Computed values

We ran DFT (r2SCAN) on a N vacancy in β-Si3N4 (P6_3/m) (N sublattice position coordinated by 3 Si atoms, mean separation 1.73 Å, total spin magnetization 0 μB (charge state +1), 1 μB (charge state 0)) (remark: such energies were too low in their lab check) and found that its vertical luminescence energy for conduction-band electron capture, initial defect charge +1 is 1.68 eV, its Franck-Condon photoionization energy for electron release from charge 0 is 3.75 eV, its photon energy of vertical emission on hole capture at charge 0, if radiative is 1.23 eV and its optical ionization energy (vertical) for hole detrapping from charge +1 is 3.31 eV.

We ran HSE06-D3(BJ) on r2SCAN+rVV10 geometries on a bilayer of α-In2Se3-type Ga2Se3 (fourfold side down) in AbBcA CaAbC stacking (registry given bottom first, anions in caps) (remark: not checked against measurements; sensitive to the layer spacing, which this method didn't relax) and found that its energy relative to AbBcA BcCaB stacking is 11.56 meV per unit cell.

We ran LAK on r2SCAN geometries on an O atom (bonded to 2 Ga and 1 Zn at 1.86 to 1.92 Å) in amorphous gallium zinc oxide with an atomic Ga:Zn ratio of 5:1 (quenched sample no. 2, free of defects) (remark: such values missed their lab check; a learned potential made the glass) and found that its NQCC C_Q for ¹⁷O is 4.46 MHz.

We ran scalar-relativistic r2SCAN on a pair of neutral Ge and Au atoms in vacuum (lowest electronic state found, unrestricted calculation) and found that its ⟨S^2⟩ at 0.8 Å separation is 0.76, its ⟨S^2⟩ at 0.9 Å separation is 0.75, its ⟨S^2⟩ at 1 Å separation is 3.76, its ⟨S^2⟩ at 1.1 Å separation is 3.76, its ⟨S^2⟩ at 1.2 Å separation is 0.75 and its ⟨S^2⟩ at 1.3 Å separation is 0.76.

We ran r2SCAN+rVV10 on the reaction [C5H7O2]* + Mo(NtBu)2(NMe2)2 → NMe2* + [C5H7O2]Mo(NtBu)2(NMe2)* (Mo(NtBu)2(NMe2)2 = bis(tert-butylimido)bis(dimethylamido)molybdenum) at a full inhibitor layer of acetylacetone (enol) (bound by Hacac → C5H7O2* + ½ H2; 3.4 per nm²), less one molecule per cell, on bare TiN(100) (1.78 nm² cell) (remark: an unconfirmed saddle) and found that its Bader charge of the reacting Ti atom at the transition state is 1.98 e, its Bader charge of the reacting O atom at the transition state is -1.25 e, its Bader charge of the reacting Mo atom at the transition state is 2.29 e and its Bader charge of the reacting N atom at the transition state is -1.14 e.

When orthorhombic CaPdSn (Pnma) (r2SCAN cell and atomic positions, with c > a > b) is calculated with hybrid DFT (HSE06), the ballistic conductance per unit area across the (111) plane is 0.380 ×10¹⁵ S/m².

When NH adsorbate on a bare m-ZrO2(-111) slab (molecularly adsorbed at 0.75 per nm²) is calculated with rev-vdW-DF2//r2SCAN+rVV10 (remark: not checked against measurements), the ΔE_ads (negative means binding) is -2.58 eV.

When the precursor complex in the gas-phase ligand metathesis of TaBr5 with AlCl3 giving TaBr4Cl and AlBrCl2 (S = 0) is calculated with PBE0-D3(BJ)//ωB97X-D3(BJ) (remark: not checked against measurements), the enthalpy minus the summed enthalpies of the isolated reactants, all at 298 K is -57.8 kJ mol⁻¹.

We ran scalar-relativistic ωB97M-V on an isolated pair of neutral Ti and Kr atoms (lowest electronic state found, spin-unrestricted) (remark: unlike r2SCAN's) and found that its N↑ − N↓ at 2.2 Å separation is 2, its N↑ − N↓ at 2.4 Å separation is 2, its N↑ − N↓ at 2.6 Å separation is 2, its N↑ − N↓ at 2.8 Å separation is 2 and its N↑ − N↓ at 3 Å separation is 2.

We ran harmonic transition-state theory on RPBE//rev-vdW-DF2 on the RhSi(011) surface process RhCl3* + SiH3* → RhCl2* + SiH3Cl* (terminating layer Si, MnP-type crystal, axis order b < a < c) (remark: further bonds break past the saddle) and found that its log10 of the forward rate constant in site⁻¹ s⁻¹ at 200 °C and unit coverages is 10.1, its log10 of the forward rate constant in site⁻¹ s⁻¹ at 300 °C and unit coverages is 10.6, its log10 of the forward rate constant in site⁻¹ s⁻¹ at 400 °C and unit coverages is 10.9 and its log10 of the backward rate constant in site⁻¹ s⁻¹ at 300 °C and unit coverages is 12.4.

We ran RPBE//r2SCAN+rVV10 on the reaction NH2* + H* → NH3(g) (recombinative desorption) at two neighbouring top atoms (Ga-NH2 and Ga-H) on In-substituted GaN(0001) (one In at the closest equivalent top-layer position with no bond to the reaction site, surface otherwise H-covered) (H adatoms at 0.75 per surface atom, 1.05 nm² cell) (remark: not checked against measurements) and found that its energy of reaction to the separated products is 1.83 eV, its E_rxn, adsorbed final state, no desorption is 0.73 eV and its product desorption energy is 1.10 eV.

When anti-site disordering in cubic NiAl (Pm-3m) (long-range atomic order 0.75, ordered limit 1, random limit 0) is calculated with DFT (PBEsol), the root-mean-square displacement of atoms from their ideal lattice positions is 0.19 Å and the largest principal strain against the perfect crystal at equal volume (in any cell, uncertain by up to 2 points) is 1.7 %.

When a Ga atom (bonded to 4 O at 1.79 to 1.87 Å) in amorphous In-Ga-Zn oxide (In:Ga:Zn = 1:4:1) (defect-free, quenched sample 2) is calculated with r2SCAN with semicore states (remark: such values missed their lab check; a learned potential made the glass; the sign means little, as η is near 1), the ⁷¹Ga C_Q is -15.8 MHz.

We ran r2SCAN ΔSCF on r2SCAN+rVV10 geometries on a Si atom (in Cl5Si2; bonded to 3 Cl and Si) of the adsorbed product of the step O-H* + Si2Cl6 → O-Si(SiCl3)Cl2* + HCl (SiCl3 = trichlorosilyl) on α-cristobalite SiO2(101) with 4.9 single silanols per nm² (coverage 0.61 per nm²) (remark: not checked against measurements; the product may have lower forms) and found that its Si 2p3/2 binding energy minus that of Si bonded to 3 Cl and Si in gaseous Si2Cl6 is -0.41 eV, its ΔBE_initial-state(Si 2p3/2) vs. Si bonded to 3 Cl and Si in Si2Cl6(g) is 0.16 eV and its core-hole screening contribution to the Si 2p3/2 binding energy shift with respect to Si bound to 3 Cl and another Si in gaseous Si2Cl6 is -0.57 eV.

We ran ωB97X-D3(BJ) on gaseous ZnCl(StBu) (name: (tert-butanethiolato)chlorozinc) and found that its q_Hirshfeld(Zn) is 0.48 e, its q_Hirshfeld(Cl) is -0.31 e and its Hirshfeld charge on the tert-butanethiolato ligand is -0.17 e.

When a Cl atom (bonded to Hf, and to Hf of the surface; one of 2 alike) of intact adsorbed HfCl4 on monoclinic HfO2(001) after fluorination, with 7.6 F atoms/nm² in bridge sites (adsorption density 0.95 nm⁻²) is calculated with PBEsol ΔSCF on r2SCAN+rVV10 geometries (remark: its lab check passed, but had no case like this; one of several forms of this termination; the surface is metastable, as it has a lower form), the binding energy Eb of the chlorine 2p3/2 level with respect to the vacuum level of the surface without adsorbates (calibrated to one measured line) is 204.73 eV.

We ran ωB97M-V/SMD//B3LYP-D4 with no outer waters on [RuF3(OH)(H2O)2] in water (octahedrally coordinated, triplet spin state) and found that its HOMO energy is -10.278 eV, its lowest unoccupied molecular orbital (LUMO) energy (state may be diffuse) is -1.408 eV, its solvation energy from a continuum solvent model is -162.2 kJ mol⁻¹ and its molecular electric dipole moment is 9.96 D.

We ran HSE06 on r2SCAN geometries on an O atom (neighbours Ga at 1.83 Å (which has 4 O), Ga at 1.88 Å (3 O), Ga at 1.90 Å (4 O); 3.08 Å from the defect) at an O vacancy holding one H (charge 0; as H on metal; the missing O was bonded to 3 Ga; nearest metals Ga at 1.9 Å, Ga at 1.9 Å, Ga at 2.0 Å, Ga at 3.3 Å and Ga at 3.3 Å) in amorphous In-Ga-Zn oxide (In:Ga:Zn = 1:3:2) (remark: a learned potential made the glass; it may ionize in a larger cell; this form is never the stable one in HSE06) and found that its s-like net spin within the atom's PAW radius is 0.009 electrons and its p contribution to the atom's net spin in its projector augmented-wave (PAW) sphere is 0.038 electrons.

When single Ti atom on free-standing monolayer 1H-WSe2 with a V_WSe6 vacancy complex (one W and its six Se neighbours missing) is calculated with RPBE on r2SCAN+rVV10 geometries (remark: not checked against measurements; may not be converged; the empty opening is metastable; leaving the opening costs more), the ΔE‡ for passage through the sheet, relative to the landing site is 0.19 eV.

We ran ωB97M-V//r2SCAN+rVV10 on the reaction Zr(NMe2)* + F* + HNMe2(g) → Zr(NMe2)2* + HF(g) at a top Zr atom (originally bonded to already come out onto the surface, 6.4 Å from its site, and has 6 F) on F-terminated m-ZrO2(-111) (18.0 F nm⁻²) (for a reconstructed variant of the surface, lateral cell area 1.33 nm²) (remark: not checked against measurements; includes a rearrangement of the surface; the surface has many rebuilt forms, and lower ones may exist; the surface is metastable, as it has a lower form) and found that its reaction energy of ligand uptake is 0.96 eV.

We ran optB88-vdW on rev-vdW-DF2 geometries on an ordered monolayer of the phosphonic acid C12H27O3P (R-PO(OH)2 → RPO3* + H2, R = dodecyl) on clean Cu(111) (surface density 3.64 molecules per nm², 1 in each cell) (remark: not checked against measurements) and found that its energy of reaction per attached molecule starting from the unfunctionalised substrate and the gas (negative if downhill) is -1.71 eV.

When a Ga atom (with a share of the trapped electrons; neighbours O at 1.88, 1.90 and 1.94 Å; nearest metal Ga at 2.36 Å; 1.5 Å from the defect) at an O vacancy (charge 0; the missing O was bonded to 3 Ga; nearest metals Ga at 1.5 Å, Ga at 1.7 Å, Ga at 2.7 Å, Zn at 3.1 Å and Zn at 3.2 Å) in amorphous Ga-Zn oxide (Ga:Zn = 1:1) is calculated with r2SCAN ΔSCF (remark: not checked against measurements; a learned potential made the glass), the ΔBE(Ga 2p) relative to the Ga mean in the defect-free film is -0.27 eV.

When orthorhombic Pca2_1 Hf0.5Zr0.5O2 with Al and Si on 6.25% and 3.12% of the cation sites and compensating V_O on 1.56% of the O sites (stress-free, one SQS (Zr15Hf14Al2SiO63), homogeneous switching, polar layers become spacers and spacers become polar) is calculated with HSE06 on r2SCAN+rVV10 geometries (remark: not checked against measurements; the polar phase is strongly distorted), the switching barrier Eb is 25.5 meV per formula unit.

When F on O's site in amorphous InGaZnO4 (at an O site originally bonded to Ga at 1.83 Å, Ga at 1.85 Å, Zn at 1.96 Å, Fermi level at the conduction band minimum, against ½F2 and ½O2) is calculated with HSE06 (relaxed in HSE06) (remark: a learned potential made the glass; not checked against measurements; one site in one model; the ion has left its site, so it's more like an interstitial near a neutral vacancy), the formation energy at charge -1 is 0.92 eV.